[rev-vdW-DF2//r²SCAN+rVV10] initially clean, unterminated 4H-SiC(112̄0) after adsorbing 1.9 nm⁻² of I, in-plane supercell area: 1.07 nm2 (remark: r2SCAN+rVV10 missed its lab check on level shifts): change in the vacuum level from the unmodified surface, with potentials aligned deep in the slab = -0.19 eV
[HSE06//r²SCAN+rVV10] Cl-exchanged Ge(100)-(2×1):H (one H per dimer atom) with 6.3 H per nm² converted to Cl, in-plane supercell area: 1.28 nm2 (remark: r2SCAN+rVV10 missed its lab check on level shifts): change in the vacuum level from the unmodified surface, with potentials aligned deep in the slab = 1.67 eV
[HSE06//r²SCAN+rVV10] initially clean Si(111)-(2×2) adatom–rest-atom surface after adsorption of 5.2 Br atoms per nm², in-plane supercell area: 1.53 nm2 (remark: a rebuilt layer, which a real surface needn't reach; r2SCAN+rVV10 missed its lab check on level shifts): change in the vacuum level from the unmodified surface, with potentials aligned deep in the slab = 0.58 eV
[HSE06//r²SCAN+rVV10] slab of GaN(0001) passivated with OH on ¾ of its uppermost Ga atoms and H₂O on the remaining ¼, at an added HCl coverage of 3.8 per nm², in-plane supercell area: 1.05 nm2 (remark: a rebuilt layer, which a real surface needn't reach; the polar slab has an unscreened field; the starting surface has a lower form): change in the vacuum level from the unmodified surface, with potentials aligned deep in the slab = 0.32 eV
[rev-vdW-DF2//r²SCAN+rVV10] 11.6 HCl nm⁻² on initially bare hexagonal La₂O₃(0001), in-plane supercell area: 1.20 nm2 (remark: a rebuilt layer, which a real surface needn't reach): change in the vacuum level from the unmodified surface, with potentials aligned deep in the slab = 1.20 eV
[rev-vdW-DF2//r²SCAN+rVV10] a rearranged form of amorphous SiO2 with OH, after adsorbing 0.7 HCl per nm², 1.45 nm² cell (remark: a rebuilt layer, which a real surface needn't reach; one patch of a glass that a learned potential made): change in the vacuum level from the unmodified surface, with potentials aligned deep in the slab = 0.34 eV